Calculated properties

Pca2_1 ZrO2 (010) slab in vacuum (6 cation layers), polar axis c, at +3% biaxial strain, bare by one-shot HSE06 on r2SCAN+rVV10 orbitals and geometries (remark: not checked against measurements; it may have no barrier to the lower form; only metastable; the k-mesh can miss a band edge) → electron affinity (EA) based on the bulk conduction band edge, averaged over the top and bottom surfaces 3.14 eV
a free-standing (-101) film of 8 cation layers cut from monoclinic (P21/c) HfO2, 1×2 cell, bare by one-shot HSE06 on r2SCAN+rVV10 orbitals and geometries (remark: not checked against measurements; the k-mesh can miss a band edge) → electron affinity (EA) based on the bulk conduction band edge, averaged over the top and bottom surfaces 2.02 eV
unsupported 8-cation-layer Hf0.5Zr0.5O2 (-101) slab cleaved from the monoclinic P21/c phase, Hf and Zr in alternate planes, in-plane lattice relaxed, with areas as cut, bare by HSE06 on r2SCAN+rVV10 geometries (remark: not checked against measurements; the k-mesh can miss a band edge) → electron affinity (EA) based on the bulk conduction band edge, averaged over the top and bottom surfaces 2.16 eV
freestanding 6-cation-layer (001) slab cleaved from bulk C2/m β-Ga2O3, indexed on a 12.2 × 3.0 × 5.8 Å cell, bare by r2SCAN+rVV10 (remark: not checked against measurements; the k-mesh can miss a band edge) → electron affinity (EA) based on the bulk conduction band edge, averaged over the top and bottom surfaces 6.74 eV